crystal & space group & theory & energy of formation [eV per atom] \\
\hline
SrLaAg2P2 & P-3m1, No. 164 & PET-OMAD-S (machine-learned potential) & -0.83 \\
SrSn5 & P6/mmm, No. 191 & hybrid DFT (HSE06) & -0.21 \\